Simulation summary

DFT-HSE06 predicts that a (112̄0)-oriented RbCdIrCl₆ surface (P312) (slab thickness = 6.5 Å) has an EA of 4.78 eV.
HLE16 predicts that the (112̄0) face of cesium hexafluoroiodate(V) (CsIF₆) (R3̄) (slab thickness = 8.1 Å) has an EA of 5.48 eV.
DFT-PBEsol gives the (11-20) surface of Na2ZrTeO6 (R-3) (11.1 Å film) an EA of 4.28 eV.
r²SCAN+SOC gives the (110) surface of BaGeP2 (I-42d) (10.2 Å film) an EA of 2.88 eV.
r²SCAN+rVV10 predicts that a (110)-oriented rock-salt lithium iodide surface (slab thickness = 4.2 Å) has an EA of 1.84 eV. Experimentally, LiI (Fm-3m) has an electron affinity of 1.4 eV.
SG4 gives a two-dimensional (2D) nanosheet of SnTeS₄ (C2/m) (3-layer) an EA of 5.02 eV.
DFT-r2SCAN gives the (100) surface of Hg4ZnSe4Te (Imm2) (8.6 Å film) an EA of 4.62 eV.
PBEsol+D3 predicts that a (010)-oriented Be₂CdSe₃ surface (Fdd2) (slab thickness = 5.8 Å) has an EA of 3.42 eV.
HSE12+SOC gives the (11-20) surface of In4GaAs3Sb2 (R3m) (4.4 Å film) an EA of 3.37 eV.
r²SCAN+D3(BJ) gives the (101) face of copper aluminium diselenide (CuAlSe₂) (P4₂/m) (slab thickness = 12.5 Å) an EA of 3.59 eV.
r²SCAN+rVV10 gives the (110) surface of SrPdTe (I41md) (9.4 Å film) an EA of 3.09 eV.
DFT-r2SCAN gives the (111) surface of vacancy-ordered double perovskite Cs2TeCl6 (Fm-3m) (6.0 Å film) an EA of 3.14 eV.
DFT-PBEsol gives a (010)-oriented Na₅Cl₄Br surface (C2/m) (slab thickness = 4.0 Å) an EA of 2.01 eV.
r²SCAN+D3(BJ)-ATM gives the (001) surface of LiPoO2Br (P21/m) (14.3 Å film) an EA of 3.89 eV.
DFT-HSE06 gives the (001) face of gadolinium orthoniobate (GdNbO₄) (P2/c) (slab thickness = 10.6 Å) an EA of 3.08 eV.
vdW-DF-cx gives the (010) face of thallium trifluoride (TlF₃) (Pnma) (slab thickness = 10.6 Å) an EA of 7.73 eV.
DFT-HSE06 predicts that a (112̄0)-oriented RaPbTeO₆ surface (P312) (slab thickness = 5.5 Å) has an EA of 4.61 eV.
DFT-PBEsol gives a (010)-oriented In₃GaPAs₃ surface (Cm) (slab thickness = 10.5 Å) an EA of 4.16 eV.
AM05 gives a (10-10) film of LiLaAg2P2 (about 15 Å thick (on the ordered crystal's own axes), with Cu for the outermost Ag) an EA of 3.00 eV.
HISS gives a sheet of YClBr2 (C2/m) (5 layers) an EA of 3.09 eV.
rVV10 gives a two-dimensional (2D) nanosheet of As₂S₂Se (P2₁/c) (2-layer) an EA of 4.15 eV.
DFT-r2SCAN gives a (112̄0)-oriented CaZnSbH surface (R3m) (slab thickness = 8.6 Å) an EA of 2.92 eV.
DFT-HSE06 gives a two-dimensional (2D) nanosheet of neptunyl(VI) fluoride (NpO₂F₂) (R3̄m) (2-layer) an EA of 6.05 eV.
WC predicts that the (11-20) surface of CuPt-ordered In2PAs (R3m) (6.3 Å film) has an EA of 4.43 eV.